Computed values

cyclo[C(CH3)(SiI2)CHCHCHCH]* → (MeCp)* + SiI2* on the Si-terminated HfSi(210) surface (axes b < c < a) by RPBE//rev-vdW-DF2 (remark: not checked against measurements) => reaction energy relative to isolated adsorbed species, without coadsorbate interactions -1.00 eV
the gas-phase ligand exchange RhF6 + SiH2I2 → RhF5I + SiH2FI by ωB97X-D3(BJ) => internuclear separation of the reacting Rh–F bond in the first reactant 1.81 Å, Mayer's bond order for the reacting rhodium-fluorine bond in the first-listed reactant 0.90, Hirshfeld charge of Rh in the first reactant 1.05 e, bond distance d(Si–I) (reactant 2, reacting bond) 2.41 Å, Si–I Mayer bond order in the second reactant (reacting bond) 1.18, net atomic charge of Si in the second reactant from Hirshfeld analysis 0.24 e
amorphous indium-gallium oxide (1:1 In:Ga), O atom (bonded to 3 In; 2.74 Å from the defect) at an O vacancy (charge +2; the missing O was bonded to 2 In and 2 Ga; nearest metals Ga at 2.0 Å, Ga at 2.1 Å, In at 2.4 Å, In at 2.5 Å and Ga at 3.2 Å) by HSE06 on r2SCAN geometries (remark: such values missed their lab check; a learned potential made the glass) => nuclear quadrupole coupling constant C_Q of ¹⁷O 4.62 MHz
reaction Mo(cyclo[CCHCHCHCH])(Cp)* → Mo(Cp)* + cyclo[CCHCHCHCH]* on Si-terminated hexagonal MoSi2(10-11) by optB88-vdW//rev-vdW-DF2 (remark: the same calculation in rev-vdW-DF2 missed its lab check; the saddle has no imaginary mode on a rigid slab) => reaction barrier measured from the adsorbed reactant 0.33 eV
Ge(100)-(2×1), with one OH and one H on each dimer, and every OH on the same side of the row, etch step (*Ge)2(*GeH)Ge(OH) + HF(g) + HF(g) → (*Ge)2GeF(OH) + *GeH2 + HF(g) (HF breaking the Ge-Ge dimer bond, with a second HF as the proton's relay), at the Ge that starts bonded to O at 1.80, Ge at 2.44, Ge at 2.45 and Ge at 2.51 Å, whose 2.51 Å bond breaks, 1.28 nm² cell by HSE06-D3(BJ)//r2SCAN+rVV10 (remark: its k-points omit Γ, so the gap may be too wide) => theoretical gap between the highest occupied and lowest unoccupied levels of the thin slab before reaction, including surface states 1.77 eV, E_HOMO − E_vac of the slab before reaction -5.32 eV, E_LUMO (slab, before reaction, vs. vacuum) -3.55 eV, theoretical HOMO–LUMO gap of the thin slab after the step (including surface states, any gaseous product removed) 1.84 eV, position of the slab's highest occupied electronic level after the step and loss of any gaseous product (vacuum level set to zero) -5.34 eV, vacuum-aligned lowest unoccupied level of the product slab, free of gaseous products -3.50 eV
adsorbate-free Mo(110), band of the umbrella of CH3 bonded to C (2 modes per cell) at the reacting site after the step AlMe2(OiPr) → AlMe(OiPr)* + Me*, simulation cell of 1.1 nm² by DFT (PBEsol) (remark: such values missed their lab check in r2SCAN+rVV10; the product may have lower forms) => harmonic vibrational frequency (intensity-weighted average) 1332 cm-1
O vacancy near the interface of SiO2 on Si0.75Ge0.25(001) strained to Si, 5.7 Å into the amorphous SiO2 from interface 1, total charge 0, reaction: Si-Si + NH3 → Si-NH2 + H-Si by r2SCAN+rVV10 (remark: one path at one site in one model; an end point may not be fully relaxed; may include a change elsewhere in the stack; not checked against measurements) => energy of the reaction-path starting point relative to the neutral site and NH3 at infinite separation -0.62 eV, transition-state energy, E_TS, with the bare neutral site and NH3 in the gas phase as the energy zero 0.58 eV, final-state energy relative to the isolated neutral site and gas-phase NH3 -1.63 eV
the reaction H2O2* → OOH* + H* on Rh(111) precovered with 6.0 Cl per nm², 1.01 nm² cell by rev-vdW-DF2 (remark: not checked against measurements; an adsorbed state may be short-lived) => reaction energy relative to isolated adsorbed species, without coadsorbate interactions 0.36 eV